α-cristobalite SiO₂(101) surface with 4.9 single silanol groups per nm², surface O atom (bonded to H and Si, and to Al of the adsorbate; 0.2 Å above the adsorbate-free surface's top heavy atom) beside the adsorbed product of the step O-SiMe3* + Al2Me6 → O-Al2Me5* + SiMe4 (earlier: SiMe3(NMe2) binds at O-H and loses NMe2 as HNMe2), adsorbate coverage of 0.61 per nm²
functional: PBEsol ΔSCF on r2SCAN+rVV10 geometries
remark: its lab check passed, but had no case like this; the product may have lower forms
O 1s XPS peak position on a binding-energy scale zeroed at the adsorbate-free surface's vacuum level and calibrated with one measured line: 539.94 eV
O 1s core-level shift with respect to the substrate line: 2.00 eV